* HfRh3B (Pm-3m), (100) surface, ending in Rh2B over HfRh: r²SCAN work function 5.45 eV
* γ-Nb4N3 (I4/mmm), (100) surface, ending in Nb4N3 over Nb4N3: r²SCAN work function 3.10 eV
* rocksalt TmAs(110) surface (Fm-3m), half a plane of TmAs termination above TmAs: r²SCAN work function 4.12 eV
* ScTaGe (P4/nmm), (100) surface, ending in ScTaGe over ScTaGe: r²SCAN work function 3.77 eV
* Sb8Te3(0001) surface (R-3m), Sb termination above Sb, Sb, Sb and Sb: r2SCAN+rVV10 work function 4.31 eV
* La4PdAu3 (Pmm2), (001) surface, ending in La over Au and Au: r²SCAN work function 2.73 eV
* CrB-type MnB(001) surface, MnB termination above MnB: r²SCAN work function 4.51 eV
* La3Co2Sn7(010) surface (Cmmm), 2 Sn termination above Co: r²SCAN work function 4.48 eV
* L12 UIn3(110) surface, half a plane of In termination above UIn: r²SCAN work function 3.86 eV
* Ca2ScHfBi4(100) surface (P2/m), half a plane of Bi termination above CaSc: r2SCAN+rVV10 work function 3.94 eV
* CuMnFeS4(110) surface (P4_122), half a plane of Cu termination above Mn2Fe2S8: r²SCAN work function 5.74 eV
* B19 TiPt(101) surface, Ti termination above Pt: r²SCAN work function 3.84 eV
* Ta2V3Si(0001) surface (P6_3/mmc), Ta termination above Si: r²SCAN work function 4.36 eV
* V4Al23(0001) surface (P6_3/mmc), half a plane of Al termination above V: r²SCAN work function 4.13 eV
* ThCr2Si2-type HoIr2Si2(001) surface, Si termination above 2 Ir: r²SCAN work function 4.67 eV
* Y2B3C2(110) surface (Cmmm), Y termination above B: r²SCAN work function 2.60 eV
* NaCl-type MnN(210) surface, MnN termination above MnN: r²SCAN work function 3.91 eV
* Ti6Al2N(10-11) surface (P-3m1), TiAl termination above N: r²SCAN work function 3.78 eV
* MnNi4Ga3(10-11) surface (R-3m), Ni termination above Ga, Ni, Ga, Ni and Ga: r²SCAN work function 4.53 eV
* RuAl6 (Cmcm), (001) surface, ending in half a plane of Al over 2 Al: r²SCAN work function 4.34 eV
* LaCu13 (Fm-3c), (110) surface, ending in LaCu over Cu: r²SCAN work function 3.26 eV
* Hf2Ti3N4(10-13) surface (P-3m1), Ti termination above HfN2, Ti and HfN2: r²SCAN work function 2.89 eV
* L12 LaSn3(100) surface (Pm-3m), LaSn termination above 2 Sn: r²SCAN work function 3.27 eV
* ScFe6Sn6(0001) surface (P6/mmm), 2 Sn termination above Sn: r²SCAN work function 4.57 eV